First-principles data

compound	space group	system	method	remark	substitutional energy [eV]
Ir2S3	Pbcn	Co substituting for Ir, 1 in 16	SevenNet-l3i5+D3(BJ) (machine-learned potential)	-	0.03
alpha-Li2O	-	chromium atom occupying a lithium lattice site, substituted fraction x = 1/32	HSE06	doubtful: it includes the strain energy of another functional's geometry	3.43
GaInPSb	P3m1	selenium atom occupying an antimony lattice site, substituted fraction x = 1/9	r²SCAN	doubtful	-0.17
CsCl-type AlIr	-	antimony atom occupying an iridium lattice site, substituted fraction x = 1/16	OFR2	-	5.21
AlGa4InP6	C2	tin atom occupying an indium lattice site, substituted fraction x = 1/4	r²SCAN	doubtful	1.65
GeHgSe	P3m1	cadmium atom occupying a mercury lattice site, substituted fraction x = 1/9	rVV10	doubtful: it includes the strain energy of another functional's geometry	0.05
HfO8P2Sr	C2/m	germanium atom occupying a phosphorus lattice site, substituted fraction x = 1/6	r2SCAN+D3(BJ)	-	5.23
CGe3Si4	Pmm2	boron atom occupying a carbon lattice site, substituted fraction x = 1/4	r²SCAN	-	-0.55
AlGaN3Sc	P6_3mc	carbon atom occupying a nitrogen lattice site (next to 3 Al and 1 Sc), substituted fraction x = 1/18	r2SCAN+D3(BJ)	-	4.09
CuLa2S5Sb	Ima2	phosphorus atom occupying an antimony lattice site, substituted fraction x = 1/4	PET-OMat-S+D3(BJ) (machine-learned potential)	-	0.43
FKO6Te3	R-3	strontium atom occupying a potassium lattice site, substituted fraction x = 1/4	SOGGA	-	-0.73
As2CaK2Mg	P-4m2	tin atom occupying an arsenic lattice site, substituted fraction x = 1/8	MACE-MPA-0 (machine-learned potential)	-	1.65